First-principles data

| crystal | symmetry | method | remark | E_f [eV atom⁻¹] |
|---|---|---|---|---|
| La3Si2CO9F3 | Amm2, No. 38 | SevenNet-l3i5 (machine-learned potential) | - | -2.96 |
| Ag2ZnSnS4 | Pmc2_1, No. 26 | PET-OMat-S (machine-learned potential) | - | -0.36 |
| Nb2WSi2 | P4/mbm | BEEF-vdW | doubtful: it includes the strain energy of another functional's geometry | -0.50 |
| Hf3Zr3GaBi2 | P-62m, No. 189 | r2SCAN | - | -0.48 |
| antiperovskite Sr3SnO | Pm-3m | SevenNet-l3i5 (machine-learned potential) | - | -1.52 |
| Ba2AuN | R-3m, No. 166 | r2SCAN | - | -0.68 |
| LaCoPoO6 | P312, No. 149 | optPBE-vdW | doubtful: it includes the strain energy of another functional's geometry | -1.82 |
| Cs4Li4Se3S | Cm | r2SCAN | - | -1.22 |